Formula  Space group  Method  Result  measured
MoKCl5  C2/c, no. 15  r²SCAN+U+rVV10 shifted to the HSE06 gap  n∞ 1.98; high-frequency dielectric constant ε∞ 3.92; index of refraction n for 589 nm light 2.13; Δn (long-wavelength limit) 0.186; birefringence at 589 nm 0.290; direct absorption onset at α = 1 μm⁻¹ 1.76 eV  -
ScHCl2  P6_3/mmc, no. 194  r²SCAN+rVV10 shifted to the HSE06 gap  n∞ 2.10; high-frequency dielectric constant ε∞ 4.43; index of refraction n for 589 nm light 2.18; Δn (long-wavelength limit) 0.160; birefringence at 589 nm 0.196; constringence 21  -
Pb2O2H2BrCl  Cm, no. 8  r²SCAN shifted to the HSE06 gap+SOC  n∞ 2.15; high-frequency dielectric constant ε∞ 4.64; index of refraction n for 589 nm light 2.26; Δn (long-wavelength limit) 0.227; birefringence at 589 nm 0.293; constringence 14  -
K2PtN3O6Cl3  P2_1/m, no. 11  r²SCAN shifted to the HSE06 gap  n∞ 1.91; high-frequency dielectric constant ε∞ 3.63; index of refraction n for 589 nm light 1.99; Δn (long-wavelength limit) 0.135; birefringence at 589 nm 0.148; constringence 13  K2PtN3O6Cl3 (phase not stated): refractive index 1.791 (single crystal, middle principal value, isomer with all NO2 trans to Cl)
SnCaCs2Br6  Fm-3m, no. 225  r²SCAN+rVV10 shifted to the HSE06 gap  n∞ 1.89; high-frequency dielectric constant ε∞ 3.56; index of refraction n for 589 nm light 1.95; constringence 17; direct absorption onset at α = 1 μm⁻¹ 3.87 eV; calculated absorption onset energy minus bandgap 0.01 eV  -
Tl2HgNpCl6  R3  r²SCAN+rVV10 shifted to the HSE06 gap  n∞ 1.89; high-frequency dielectric constant ε∞ 3.57; index of refraction n for 589 nm light 1.95; Δn (long-wavelength limit) 0.068; birefringence at 589 nm 0.082; constringence 16  -
LiKTeCl6  P312, no. 149  r²SCAN shifted to the HSE06 gap+SOC  n∞ 1.96; high-frequency dielectric constant ε∞ 3.85; index of refraction n for 589 nm light 2.07; Δn (long-wavelength limit) 0.028; birefringence at 589 nm 0.036; constringence 11  -
CrKF4  Cmcm, no. 63  r²SCAN+U shifted to the HSE06 gap  n∞ 1.47; high-frequency dielectric constant ε∞ 2.15; index of refraction n for 589 nm light 1.48; Δn (long-wavelength limit) 0.037; birefringence at 589 nm 0.038; constringence 67  -
TaRb2Br4F2  C2/m, no. 12  r²SCAN+rVV10 shifted to the HSE06 gap  n∞ 1.76; high-frequency dielectric constant ε∞ 3.09; index of refraction n for 589 nm light 1.81; Δn (long-wavelength limit) 0.142; birefringence at 589 nm 0.180; direct absorption onset at α = 1 μm⁻¹ 2.79 eV  -
Ti3Bi4O12  Aea2, no. 41  r²SCAN shifted to the HSE06 gap  n∞ 2.37; high-frequency dielectric constant ε∞ 5.62; index of refraction n for 589 nm light 2.46; Δn (long-wavelength limit) 0.041; birefringence at 589 nm 0.052; constringence 22  Ti3Bi4O12 (phase not stated): refractive index 2.59 (single crystal)
NaGe3SbTe5  R3m, no. 160  r²SCAN shifted to the HSE06 gap+SOC  n∞ 5.39; high-frequency dielectric constant ε∞ 29.0; index of refraction n for 589 nm light 5.59; Δn (long-wavelength limit) 0.736; birefringence at 589 nm 2.392; direct absorption onset at α = 1 μm⁻¹ 0.96 eV  -
V2BiLuO8  I-4m2, no. 119  r²SCAN shifted to the HSE06 gap+SOC  n∞ 2.22; high-frequency dielectric constant ε∞ 4.91; index of refraction n for 589 nm light 2.30; Δn (long-wavelength limit) 0.196; birefringence at 589 nm 0.221; constringence 19  -
Cd2HgS3  Cc, no. 9  r²SCAN+rVV10 shifted to the HSE06 gap  n∞ 2.47; high-frequency dielectric constant ε∞ 6.10; index of refraction n for 589 nm light 2.65; Δn (long-wavelength limit) 0.007; birefringence at 589 nm 0.011; direct absorption onset at α = 1 μm⁻¹ 1.54 eV  -
Na3In3IrO8  R-3m  r²SCAN shifted to the HSE06 gap  n∞ 2.02; high-frequency dielectric constant ε∞ 4.07; index of refraction n for 589 nm light 1.83; Δn (long-wavelength limit) 0.236; birefringence at 589 nm 0.230; direct absorption onset at α = 1 μm⁻¹ 1.53 eV  -
ScBaNaF6  P-31c, no. 163  r²SCAN shifted to the HSE06 gap  n∞ 1.43; high-frequency dielectric constant ε∞ 2.05; index of refraction n for 589 nm light 1.44; Δn (long-wavelength limit) 0.002; birefringence at 589 nm 0.002; constringence 82  -
Zn4KSb3O12  R3, no. 146  r²SCAN shifted to the HSE06 gap  n∞ 1.86; high-frequency dielectric constant ε∞ 3.48; index of refraction n for 589 nm light 1.90; Δn (long-wavelength limit) 0.000; birefringence at 589 nm 0.001; constringence 32  -